1. Rb6O (P6_3/m): r2SCAN formation energy from the elements -0.48 eV atom⁻¹
2. GeTaTe4 (Cmc2_1): r2SCAN+rVV10 formation energy from the elements -0.21 eV atom⁻¹
3. Hf8Al (I4/mmm): r2SCAN formation energy from the elements -0.07 eV atom⁻¹
4. C20H28MgNa2O26 (C2/m): r2SCAN+rVV10 formation energy from the elements -0.96 eV atom⁻¹
5. TlErTe2 (R-3m): r2SCAN+rVV10 formation energy from the elements -1.22 eV atom⁻¹
6. Fe5Co2 (I4/mmm): r2SCAN formation energy from the elements -0.09 eV atom⁻¹
7. Ag8In3 (C2/m): r2SCAN formation energy from the elements -0.05 eV atom⁻¹
8. Li3CeS3 (R-3): r2SCAN formation energy from the elements -1.81 eV atom⁻¹
9. LaPt3AuB (P6/mmm): r2SCAN formation energy from the elements -0.84 eV atom⁻¹
10. Y3Ag3TiS8 (R-3m): r2SCAN formation energy from the elements -1.49 eV atom⁻¹
11. GdPdSi (Pmmn): r2SCAN formation energy from the elements -0.99 eV atom⁻¹
12. FePt5Cu4 (P4/mmm): r2SCAN formation energy from the elements -0.21 eV atom⁻¹
13. Y4AlSe2S (P2/m): r2SCAN formation energy from the elements -1.66 eV atom⁻¹
14. CuMn2Te4 (Fd-3m): r2SCAN+rVV10 formation energy from the elements -0.38 eV atom⁻¹
15. Tl3In3CrCl8 (C2/m): r2SCAN+U+rVV10 formation energy from the elements -1.04 eV atom⁻¹
16. Bi3Te (Pmmn): r2SCAN+rVV10 formation energy from the elements -0.01 eV atom⁻¹